- h-BN [P6_3/mmc, hexagonal], pair made of Mg at the B position and a N-on-B antisite defect, at the measured lattice, charge +2, C1 symmetry, atom: the defect's N, with 3 N as neighbours: HSE06 Einstein wavenumber ν̃_E in the stiffest direction with the remaining atoms held fixed 1230 cm-1
- InAlP2 [P-4m2, tetragonal], Cr at the In position: HSE06 (remark: this method missed its lab check on levels) zero-phonon line energy E_ZPL for capture of an electron by the defect with charge 0 1.25 eV, lattice relaxation energy for electron capture by the 0 charge state 0.22 eV, average phonon energy for electron capture in charge state 0 38 meV, lower limit on the Huang–Rhys factor for electron capture by a center of charge 0 5.6, classical ΔEb for nonradiative electron capture at charge 0 1.25 eV, peak emission energy Eem for electron capture at charge 0 (if radiative) 1.04 eV
- Ni2Al3 [P-3m1], randomly placed interstitial O atoms, 6.0 per 100 lattice sites, begun near sites of Ni, with those atoms pushed between the sites instead: PBEsol (remark: not fully relaxed) atomic RMSD from ideal lattice sites 0.74 angstrom, largest principal strain against the perfect crystal at equal volume, in any cell, uncertain by up to 2 points 0.8 %, average interstitial–Al coordination number 3.7
- amorphous In-Zn-O with In:Zn = 1:1, Zn atom (bonded to 3 O; to 4 O without the defect; 1.95 Å from the defect) at an O vacancy (charge 0; the missing O was bonded to 1 In and 3 Zn; nearest metals In at 1.5 Å, Zn at 1.9 Å, Zn at 2.2 Å, Zn at 2.9 Å and Zn at 3.3 Å): r2SCAN (remark: not checked against measurements; a learned potential made the glass; with the core hole its sign may differ) Zn 1s binding energy shift in the initial-state approximation, relative to the Zn mean in the pristine film 0.74 eV, Zn 1s binding energy shift in the initial-state approximation, relative to the same atom without the defect 0.72 eV
- zinc-blende phase of ZnO in which sodium substitution for 4.17% of the cations is compensated by vacancies on 2.08% of the oxygen sublattice, cell and ions relaxed to zero stress, single Zn46Na2O47 SQS cell: r2SCAN (remark: not checked against measurements) ΔE relative to wurtzite 19.8 meV per formula unit
- gaseous ZnMe2(thf), name: dimethyl(tetrahydrofuran)zinc: binary-encounter-Bethe (BEB) theory on G0W0 levels//ωB97X-D3(BJ) (remark: this method missed its lab check) maximum total electron ionization cross section σ_max 22.1 Å²
- the reaction Ru(chd)(CO)3(g) + Al(C2H5)3(g) → RuAl(s) + chd(g) + 3 C2H4(g) + 3 CO(g) + 3/2 H2(g), chd: 1,3-cyclohexadiene: r2SCAN+rVV10//rev-vdW-DF2 (remark: this method missed its lab check, putting depositions too far uphill) electronic energy of reaction 4.59 eV, ΔrG at 200 °C, pi = 1 bar for every gas -0.24 eV, ΔrG at 300 °C, pi = 1 bar for every gas -1.12 eV, ΔrG at 400 °C, pi = 1 bar for every gas -1.99 eV
- O vacancy plus added NH near the interface between amorphous La2O3 and the amorphous SiO2 beneath it, 1.8 Å deep in a-La2O3, measured from interface 1: TASK (remark: one site in one model; the passivant doesn't stay bonded at the defect; its depth differs with its charge; the same calculation in HSE06 missed its lab check) ε(0/-2) − E_VBM, a-La2O3 3.44 eV
- NiSi [Pnma, orthorhombic], Br in an interstitial position, host Si forced off its site and replaced there by Br, exposed to 1 bar HBr + 1 bar H2, compound formation suppressed: PBEsol on rescaled r2SCAN geometries (remark: not checked against measurements; the small cell strains the interstitial, raising its energy) log₁₀ solubility of Br (Br/host atomic ratio) at 100 °C -82.1, log₁₀ solubility of Br (Br/host atomic ratio) at 400 °C -47.8, log₁₀ solubility of Br (Br/host atomic ratio) at 800 °C -31.9
- B1 PbSe, K in an interstitial position: r2SCAN+rVV10 with HSE06 band edges + a hydrogenic model with r2SCAN's band mass (remark: a lower state may be missing; the guest may have taken a host atom's site; spin-orbit coupling matters here, and is left out; this method missed its lab check) (+/0) CTL above the VBM 0.72 eV, (+/0) CTL below the CBM 0.00 eV
- porous organosilicate glass (SiCOH) with two methyl groups to three Si (modelled as Si27C18O45H54), reaction Si-O + H2S → Si-SH + H-O of one molecule with one Si-O bond, at one 1.61 Å bond picked for a low transition state, with the attacked Si bonded to 4 O, and the leaving O to 2 Si at an angle of 146° to the bond: PBE0-D3(BJ) on r2SCAN+rVV10 geometries (remark: not checked against measurements; the glass is a bond-switching model) energy of the molecular precursor state relative to the gas-phase molecule plus the empty glass -0.42 eV
- amorphous In-Ga-Zn oxide (In:Ga:Zn = 5:1:3), O atom (bonded to 3 In and 1 Zn at 2.04 to 2.26 Å), defect-free, quenched sample 5: LAK on r2SCAN geometries (remark: such values missed their lab check; a learned potential made the glass) NQCC C_Q for ¹⁷O 1.44 MHz
- F on O's site in amorphous In-Ga-Zn oxide (In:Ga:Zn = 1:3:6), at an O site originally bonded to Ga at 1.83 Å, Zn at 2.04 Å, In at 2.13 Å: HSE06 (relaxed in HSE06) (remark: a learned potential made the glass; not checked against measurements; one site in one model) Fermi level, counted upwards from the conduction band minimum, at which the ion takes two electrons and parts into a neutral O vacancy and a distant ion (charge +1) 0.05 eV
- the product complex of the gas-phase ligand exchange Sn(CH3)Cl3 + Al(CH3)3 → Sn(CH3)2Cl2 + Al(CH3)2Cl, singlet: PBE0-D3(BJ)//ωB97X-D3(BJ) (remark: not checked against measurements) enthalpy relative to the separated reactants at 298 K -154.2 kJ mol⁻¹
- beta-Ga2O3, Bi at the Ga position, Ga site, CN = 6 (O), d_avg = 2.00 Å, M = 0 μB (q = +2), 1 μB (q = +1): HSE06 (remark: the host also self-traps holes; such barriers missed their lab check, and real ones can be far lower) ΔEb for hole capture, q = +1 (classical, from potential energy curves along the configuration coordinate) 0.17 eV, Marcus barrier for valence-band hole capture by the +1 charge state 0.14 eV
- ligand exchange reaction [Sn(C3H4N2)(H2O)3]²⁺ + C3H4N2 → [Sn(C3H4N2)2(H2O)2]²⁺ + H2O in water, ligand, in any protonation state: imidazole: r2SCAN-D4/SMD//B3LYP-D4 with no outer waters (remark: the same calculation in ωB97M-V/SMD missed its lab check; the method's mean absolute error on like measurements is 10.1 log units) lg K for complex formation at 25 °C 3.4
- HfO2 [Pca21], Zr on Hf's site next to interstitial O, charge -1, spin 1/2, about C1 symmetry, nucleus: Hf with 8 O at 2.06 to 2.48 Å, 2.1 Å from the atom with the most spin: HSE06 (remark: this charge is never the stable one; the electron may be partly the host's own) spin density integrated over the atom's Voronoi cell -0.013 electrons, atomic s spin population ρs (PAW sphere) -0.001 electrons, p-projected spin magnetization within the atom's PAW sphere -0.001 electrons, integrated d spin density inside the atomic PAW sphere -0.012 electrons
- 4H-SiC [P6_3mc, hexagonal], pair made of As at the Si position and H in an interstitial position, Si k-site, spin moment 1 μB at q = +1, 0 μB at q = 0, not the ground-state structure at q = 0 but a metastable one: HISS (remark: one charge is never the lowest (negative U); such barriers missed their lab check, and real ones can be far lower) classical barrier for electron capture at charge state +1 (configuration-coordinate diagram) 1.09 eV, ΔEb for e⁻ capture (Marcus), initial charge state +1 0.77 eV, ΔEb for hole capture, q = 0 (classical, from potential energy curves along the configuration coordinate) 0.44 eV, Marcus barrier for valence-band hole capture by the 0 charge state 0.35 eV
- Si3N4 on (001)-oriented Si, Si atom (bonded to 4 Si at 2.32 to 2.37 Å; 3.2 Å from the defect's centre; 7.9 Å into the Si from the other interface) at interstitial H (charge +1; 8.3 Å into the Si from the interface) in a stack: r2SCAN ΔSCF on HSE06 geometries (remark: atoms' shifts narrowly missed their lab check; one small model of the interface; the frozen core made Si's shifts 12% too large in test molecules) XPS binding-energy shift of Si 2p from the same atom's defect-free value 0.42 eV
- zinc-blende InAs [F-43m, cubic], Zn in an interstitial position, defect charge of +2: r2SCAN Zn–As interatomic distance (4 closest As neighbours) 2.60 angstrom, Zn–In interatomic distance (3 closest In neighbours) 3.19 angstrom, distance from Zn to each of its 4th through 6th closest In neighbors 3.21 angstrom
- polar tetragonal (P4mm) PbTiO3(001) slab between the (001) faces of two short-circuited chromium electrodes, 16 cation planes thick, ending in TiO2 below and PbO above, bcc Cr strained to fit the film, abrupt single-domain model: LDA on r2SCAN+rVV10 geometries (remark: not checked against measurements; carriers spilled into the film in r2SCAN+rVV10, so barriers and fields reflect a pinned band edge, not the interface; sensitive to the k-mesh; such voltages were far off in lab checks, mostly with the wrong sign) V_built-in (top-electrode minus bottom-electrode electron barrier, zero electric displacement) -0.13 V
- hexagonal GaN, pair made of Fe at the Ga position and Si at the Ga position, charge +1, spin 5/2, about C1 symmetry, nucleus: N with 3 Ga at 1.94 to 1.96 Å and 1 Fe at 1.96 Å, 1.96 Å from the atom with the most spin: r2SCAN on HSE06 geometries ¹⁴N NQCC -0.72 MHz, spin density integrated over the atom's Voronoi cell 0.197 electrons
- (2×1)-reconstructed Si(100) carrying one Cl on every dimer atom, etch step (*Ge)(*Si)(*SiCl)SiCl + Cl(g) → (*Si)(*SiCl)SiCl2 + *Ge• (Cl• breaking the Si-Ge back bond, from the Si side; Ge in place of one of the site's Si neighbours), 1.18 nm² surface cell: HSE06-D3(BJ)//r2SCAN+rVV10 (remark: not checked against measurements; without the halogen atom's spin-orbit coupling) adsorption energy of the reactant in the initial state, negative when bound -0.18 eV
- amorphous In-Zn-O with In:Zn = 5:1, In atom (bonded to 6 O at 2.13 to 2.42 Å), pristine structure from quench run 6: r2SCAN with semicore states (remark: such values missed their lab check, which had only other elements; a learned potential made the glass) ¹¹⁵In C_Q 252 MHz
- H at an interstitial site in amorphous Ga-Sn-Zn oxide (Ga:Sn:Zn = 1:2:4 at. ratio), charge: +1, geometry: hydroxyl, O–Sn: 2.00 Å, O–Zn: 2.07 Å, H to next O: 1.75 Å: r2SCAN (remark: a learned potential made the glass; this method's wavenumbers just missed their lab check) harmonic O–H stretch wavenumber 3188 cm-1, O-H bond length 0.991 angstrom, Bader net charge on hydrogen 0.62 e
- GaAlAs2 (P-4m2) containing 1.4×10²¹ Se atoms/cm³ in place of 6.25% of the As atoms, neutral dopants arranged periodically in an ordered alloy, cell fixed to the undoped r2SCAN cell: r2SCAN (remark: the same calculation in HSE06 missed its lab check) SOC-induced change in the optical effective mass (undoped host, rigid-band approximation, same electron concentration) 0.0 %
- Ta2AlC [P6_3/mmc, hexagonal], vacancy-assisted Cd migration, Al-site substitutional–vacancy pair, vacancy also on the Al site: r2SCAN (remark: not checked against measurements) impurity–vacancy binding energy (positive if attractive) -0.04 eV
- sapphire (Al2O3), Te at the O position, M_tot = 1 μ_B at q = +5, M_tot = 0 μ_B at q = +4, metastable state at q = +4: r2SCAN (remark: it has rearranged away from the named sites; an unsure charge correction) ΔQ (+5/+4) 2.39 amu^½ Å, largest atom displacement on changing charge state, +5/+4 0.16 angstrom
- H at an interstitial site in amorphous In-Hf-Zn oxide (In:Hf:Zn = 3:1:2 at. ratio), 145-atom supercell, sample 4, EF at the CBM, referenced to ½H2: r2SCAN (remark: a learned potential made the glass; not checked against measurements; includes a lasting rearrangement of the glass) ΔEf of OH adjacent to two trapped electrons at its lowest-energy site (q = -1) 0.13 eV
- monoclinic ZrO2 [P21/c], Y on Zr's site, charge +1, spin 1, about C1 symmetry, nucleus: O with 3 Zr at 2.07 to 2.17 Å, 2.66 Å from the atom with the most spin: r2SCAN on HSE06 geometries (remark: a lower, rearranged state exists; in a test radical the isotropic part was over 25% off the all-electron value) ¹⁷O Fermi contact term -6.74 MHz, anisotropic ¹⁷O hyperfine coupling constant b (A∥ = a + 2b) -6.49 MHz
- SiH2Cl2 adsorbed on Si-terminated TaSi2(10-12) precovered with 3.9 N(CH3)2 per nm², 1.53 nm² cell: RPBE//rev-vdW-DF2 (remark: the same calculation in rev-vdW-DF2 missed its lab check on clean surfaces; an adsorbed state may be short-lived; it may split as it lands) ΔE_ads (negative for stable adsorption) 0.21 eV
- pristine β-Si3N4(0001), Ga atom (bonded to 2 C, and to N of the surface) of intact adsorbed GaEt3, areal coverage of 0.67 per square nanometer: r2SCAN on r2SCAN+rVV10 geometries (remark: the surface is metastable, as it has a lower form; partly dissociated, with a bond stretched by over 18%; at best metastable, as a reacted form is lower) ground-state q_Bader(Ga) 1.36 e, atoms-in-molecules (AIM) charge on Ga with the core vacancy present and its charge counted 1.61 e, Bader electron gain ΔN of the adsorbate in response to core ionization (overestimates the transferred charge) 0.28